Computed values

[r2SCAN+U] Ca2MnTaO6 (space group P21/m): ΔHf = -3.08 eV per atom
[DFT-PBE] Tm2WOs3 (space group P63/mmc), no spin: ΔHf = -0.32 eV per atom
[DFT-r2SCAN] Zr5VSb3 (space group P63/mcm): ΔHf = -0.58 eV per atom
[DFT-r2SCAN] Sc3TiNi2 (space group Fd-3m): ΔHf = -0.36 eV per atom
[DFT-r2SCAN] U2OsSi (space group I4/mmm): ΔHf = -0.24 eV per atom
[DFT-PBE] BaMgGa (space group Pnma): ΔHf = -0.29 eV per atom
[DFT-r2SCAN] Mn2CoNiSb2 (space group P-4m2): ΔHf = -0.26 eV per atom
[DFT-r2SCAN] ordered W1.5Mo0.5B (space group Fmm2): ΔHf = -0.28 eV per atom
[r2SCAN+rVV10] Cd2P2Se6 (space group R-3): ΔHf = -0.41 eV per atom
[DFT-PBE] LaMnSi (space group P4/nmm): ΔHf = -0.48 eV per atom
[DFT-PBE] Na2O2 (space group Cmce): ΔHf = -1.05 eV per atom; vs observed: Na2O2 (hexagonal, P-62m): formation enthalpy -513.2 kJ/mol, or -1.33 eV/atom (298 K)
[DFT-r2SCAN] V2O5 (space group I41): ΔHf = -2.41 eV per atom; vs observed: V2O5 (Pmmn): formation enthalpy -373 kcal/mol (298 K)
[r2SCANh] YMoO4 (space group P-1): ΔHf = -2.85 eV per atom
[r2SCAN+rVV10] NaBiF6 (space group R-3): ΔHf = -2.37 eV per atom
[DFT-r2SCAN] LaSI (space group R-3m): ΔHf = -2.23 eV per atom
[DFT-r2SCAN] Li3Cr3S4I4 (space group R3m): ΔHf = -0.96 eV per atom